gaseous Zr(CH2SiMe3)(NMe2)3 by PBE0-D3(BJ) => Zr-C bond distance, center to ligand 2.268 angstrom, Zr-N bond distance, center to ligand 2.033 angstrom, IAO partial charge of the central Zr atom 1.37 e, atoms-in-molecules (AIM) charge of the central Zr atom 2.33 e
gaseous Zr(nBu)(NMe2)3 by PBE0-D3(BJ) => Zr-C bond distance, center to ligand 2.271 angstrom, Zr-N bond distance, center to ligand 2.036 angstrom, IAO partial charge of the central Zr atom 1.35 e, atoms-in-molecules (AIM) charge of the central Zr atom 2.32 e
gaseous ZrMeCl3 by PBE0-D3(BJ) => Zr-C bond distance, center to ligand 2.174 angstrom, Zr-Cl bond distance, center to ligand 2.329 angstrom, IAO partial charge of the central Zr atom 1.33 e, atoms-in-molecules (AIM) charge of the central Zr atom 2.32 e
gaseous ZrMe3 by PBE0-D3(BJ) => Zr-C bond distance, center to ligand 2.205 angstrom, IAO partial charge of the central Zr atom 1.16 e, atoms-in-molecules (AIM) charge of the central Zr atom 1.72 e
gaseous Zr(nPr)Cl3 by PBE0-D3(BJ) => Zr-C bond distance, center to ligand 2.159 angstrom, shortest Zr-Cl bond in the coordination sphere of the central atom 2.332 angstrom, longest Zr-Cl bond length, centre to ligand 2.344 angstrom, IAO partial charge of the central Zr atom 1.28 e, atoms-in-molecules (AIM) charge of the central Zr atom 2.29 e
gaseous ZrEt(NMe2)3 by PBE0-D3(BJ) => Zr-C bond distance, center to ligand 2.265 angstrom, Zr-N bond distance, center to ligand 2.036 angstrom, IAO partial charge of the central Zr atom 1.35 e, atoms-in-molecules (AIM) charge of the central Zr atom 2.32 e
gaseous Zr(vinyl)(OMe)3⁻, doublet, anion of: trimethoxo(vinyl)zirconium by ωB97X-D3(BJ) (remark: the ion is at best metastable) => distance from central Zr to ligand C 2.301 angstrom, shortest distance from the central zirconium atom to a ligand oxygen atom 2.003 angstrom, maximum centre-to-ligand Zr–O distance 2.018 angstrom, minimum C-Zr-O angle 89 deg, largest carbon–zirconium–oxygen bond angle 134 deg, minimum O-Zr-O angle 101 deg
gaseous ZrPhCl3, name: trichloro(phenyl)zirconium by ωB97X-D3(BJ) => distance from central Zr to ligand C 2.165 angstrom, distance from central Zr to ligand Cl 2.327 angstrom, minimum C-Zr-Cl angle 106 deg, largest carbon–zirconium–chlorine bond angle 107 deg, minimum Cl-Zr-Cl angle 111 deg, widest Cl–Zr–Cl angle 113 deg
gaseous ZrMeF2, name: difluoro(methyl)zirconium by ωB97X-D3(BJ) => Zr–C distance 2.215 angstrom, distance from central Zr to ligand F 1.916 angstrom, angle C-Zr-F 116 deg, F-Zr-F bond angle 124 deg
gaseous Zr(vinyl)Cl3 by PBE0-D3(BJ) => Zr-C bond distance, center to ligand 2.143 angstrom, shortest Zr-Cl bond in the coordination sphere of the central atom 2.326 angstrom, longest Zr-Cl bond length, centre to ligand 2.342 angstrom, IAO partial charge of the central Zr atom 1.27 e, atoms-in-molecules (AIM) charge of the central Zr atom 2.32 e
gaseous ZrMe2 by PBE0-D3(BJ) (remark: a ground state's spin is unsure) => Zr-C bond distance, center to ligand 2.177 angstrom, IAO partial charge of the central Zr atom 0.72 e, atoms-in-molecules (AIM) charge of the central Zr atom 1.14 e